- Cl on O's site in amorphous In-Ga-Zn oxide (In:Ga:Zn = 10:1:1), at an O site originally bonded to Ga at 1.86 Å, In at 2.18 Å, In at 2.24 Å, In at 2.28 Å, Fermi level at the conduction band minimum, against ½Cl2 and ½O2: DFT-r2SCAN (remark: a learned potential made the glass; not checked against measurements; one site in one model; includes a lasting rearrangement of the glass) formation energy (charge +1) 1.52 eV
- Al(N(CH3)2)3Cl adsorbed on Al-terminated θ-CuAl2(001): RPBE//rev-vdW-DF2 (remark: the same calculation in rev-vdW-DF2 missed its lab check) formation energy (against Al(s), CH4(g), NH3(g), HCl(g) and H2(g)) 4.10 eV